formula; symmetry; system; functional; result
tantalum molybdenum nitride (TaMo5N6); C2/m, no. 12; under uniaxial strain of +1.2% in the [010] direction; PBE; DOS near E_F (about ±0.4 eV) 0.431 states/eV per atom
titanium antimonide (Ti2Sb); I4/mmm, no. 139; -; PBE; ΔE_f -0.47 eV atom⁻¹
lead zirconium tin oxide (Pb2ZrSnO6); Pmm2, no. 25; biaxially strained by -1% in the (001) plane; PET-OMAD-S (machine-learned potential); "strain energy E_s 2.076 meV/atom; average in-plane stress (tensile positive) -2.352 GPa"
Cu2InGaO4; P-3m1; -; PBE; "Hill shear modulus 41.66 GPa; E_VRH 112.9 GPa; single-crystal elastic constant C11 171.5 GPa; single-crystal elastic constant C12 78.17 GPa; single-crystal elastic constant C13 94.89 GPa"
CsCeO2; P4/mmm; +1% uniaxial strain along [001]; LDA; "mean carrier speed at the Fermi energy 1.121 10⁵ m/s; maximum atom-resolved spin moment 0.203 Bohr magnetons; strain energy E_s 0.147 meV/atom; stress along the uniaxial loading direction (positive for tension) 0.413 GPa"
cubic perovskite LaAlO3; -; biaxially strained by +4.5% in the (111) plane; LAK; electron effective mass 0.59 m_0
vanadium tin selenide (VSnSe4); P3m1, no. 156; using the VSnS4 cell parameters; PBE+D3(BJ); total magnetic moment per atom 0.17 μ_B/atom
GeSi2O6; C2, no. 5; -2.25% biaxial strain in (100), no Poisson relaxation; rigid-ion Morse (force field); "strain energy E_s 3.484 meV/atom; average in-plane stress (tensile positive) -1.929 GPa"
GeBi2S2Te2; I-4m2, no. 119; -; r2SCAN+rVV10; ΔE_f -0.09 eV atom⁻¹
Ge7C; P3m1, no. 156; -; PBE; "Hill shear modulus 46.37 GPa; E_VRH 113.5 GPa; single-crystal elastic constant C11 128.2 GPa; single-crystal elastic constant C12 45.20 GPa; single-crystal elastic constant C13 25.07 GPa; single-crystal elastic constant C33 171.2 GPa"
wolframite-type ScNbO4; P2/c, no. 13; biaxially strained by +1% in the (001) plane; r2SCAN; electron effective mass 1.71 m_0
forsterite (Mg2SiO4); Pnma; +1.6% uniaxial strain along [100], other dimensions held; PBEsol; "directional harmonic mean hole mass ⟨1/m_h*⟩⁻¹ 2.186 m_0; strain energy E_s 1.346 meV/atom; stress along the uniaxial loading direction (positive for tension) 2.987 GPa"
barium zirconium tin oxide (Ba2ZrSnO6); P4/mmm, no. 123; biaxially strained by -2.4% in the (110) plane; PBEsol; "strain energy E_s 19.36 meV/atom; average in-plane stress (tensile positive) -9.187 GPa"
Pt7GeSi; P3m1; -; PBE; DOS near E_F (about ±0.2 eV) 0.498 states/eV per atom
Mn2ZnAl; P4/mmm; +1.5% shear strain between [110] and [001]; PBE; total magnetic moment per atom 1.26 μ_B/atom
ordered Sn0.125Si0.875; I-42m, no. 121; -; r2SCAN+rVV10; "S-wave velocity of the polycrystalline material 4.458 km/s; θ_D^el 528.0 K"
Cd3Zn4S4Se3; R3m, no. 160; -; PBE; calculated E_g (direct) 0.772 eV
intermetallic MnFe2CoNi2; P2/m, no. 10; under uniaxial strain of +0.8% in the [010] direction; PBE; calculated bandgap 0.00 eV
PbO; -; sheet, +1.5% biaxial strain in its plane; GLLB-SC; directional harmonic mean hole mass ⟨1/m_h*⟩⁻¹ 1.903 m_0
Cd5S2Se2Te; I-4m2, no. 119; under uniaxial strain of -3% in the [001] direction; optB88-vdW; calculated bandgap 0.50 eV
ordered Na0.5K0.5Cl; R-3m, no. 166; using the NaAgCl2 cell parameters; PBE; static relative permittivity 4.4
ReWS2Se2; P3m1, no. 156; under 3 GPa; PBE+D3(BJ); DOS near E_F (about ±0.2 eV) 0.442 states/eV per atom
cadmium tin oxide (CdSnO3); R32, no. 155; using the ZnSnO3 cell parameters; PBEsol; directional harmonic mean hole mass ⟨1/m_h*⟩⁻¹ 1.284 m_0
Hf3Nb2C5; R-3m; at 2.5 GPa; r2SCAN; DOS near E_F (about ±0.2 eV) 0.275 states/eV per atom